Computed values

When monoclinic K3Li6BaMn2O8 (C2/c) is calculated with r2SCAN+U, the mean atomic volume is 12.9 Å³ per atom.
We ran r2SCAN on rhombohedral MnFe4NiAl4 (R3m) and found that its mean atomic volume is 12.3 Å³ per atom.
When monoclinic TeO2 (C2/c) is calculated with r2SCAN+rVV10, the bulk modulus K is 44 GPa. Experimentally, TeO2 (tetragonal, P41212) has a bulk modulus of 46.75 GPa (298 K, isothermal, Hill average from single-crystal constants, ultrasonic pulse).
When HfZrO4 (P-4m2) is calculated with r2SCAN, the net magnetization is 0.00 μB per atom.
When triclinic Pt15RuAsS15 (P1) is calculated with r2SCAN (remark: the magnetic order is undecided), the net magnetization is 0.03 μB per atom.
When trigonal TlY2Pa3O12 (P-3m1) is calculated with r2SCAN, the net magnetization is 0.00 μB per atom.
When tetragonal BaLa2NiO5 (P-421m) is calculated with r2SCAN+U, the Wulff-shape surface energy Σγ_hkl A_hkl/ΣA_hkl is 0.40 J/m2, the Wulff area fraction of the main facet family is 69 %, the ECS flatness is 4.19, the elongation of the equilibrium crystal shape is 1, the ECS sphericity is 0.64 and the formation energy of a 5-nanometer particle is -2.898 eV atom⁻¹.
We ran LDA on tetragonal RbKBa5Nb8O26 (P4/mmm) (compare: mixture) and found that its V0 (LDA) is 14.87 Å³ per atom and its LDA formation energy is -3.104 eV atom⁻¹.